Calculated properties

crystal  space group  case  functional  remark  surface energy [J m⁻²]
AgCu  C2/m  (001) surface, 4.3 Å film  MACE-MPA-0 (machine-learned potential)  -  0.89
InB3P2Sb2  R3m, No. 160  (11-20) surface, film 7.4 angstroms in thickness  PET-OMat-S (machine-learned potential)  -  0.61
epsilon-TaN  P-62m, No. 189  (10-10) surface, film 7.5 angstroms in thickness  PET-OMat-S (machine-learned potential)  -  2.13
delta′-Ti2N  I4_1/amd, No. 141  (100) surface, film 10.3 angstroms in thickness  r2SCAN  -  2.04
CoNiSi4  R-3m, No. 166  (11-20) surface, film 3.7 angstroms in thickness  PBE  doubtful: it includes the strain energy of another functional's geometry  1.43
GeSiN2O  P2_1, No. 4  (001) surface, film 14.4 angstroms in thickness  WC  doubtful: it includes the strain energy of another functional's geometry  1.57
ScBN2  C2/m, No. 12  (001) surface, film 9.9 angstroms in thickness  MACE-MPA-0 (machine-learned potential)  -  0.60
Ta3Ge4Si2  C222, No. 21  (001) surface, film 20.0 angstroms in thickness  SevenNet-l3i5 (machine-learned potential)  -  1.33
D019 Fe3Ge  P63/mmc  (0001) surface, 6.2 Å film  PBE  doubtful: it includes the strain energy of another functional's geometry  1.94
SnCd2Te3  I4/mmm, No. 139  (100) surface, film 6.6 angstroms in thickness  LDA  doubtful: it includes the strain energy of another functional's geometry  0.57
InAl2P2As  P3m1, No. 156  (11-20) surface, film 8.0 angstroms in thickness  PBE  doubtful: it includes the strain energy of another functional's geometry  0.67
Mg2SnSiN4  I-4  (100) surface, 11.8 Å film  TPSS  doubtful: it includes the strain energy of another functional's geometry  2.82